Simulation summary

According to HSE06 hybrid DFT, monoclinic Tl2F3 [C2/m] has a calculated bandgap of 2.3 eV.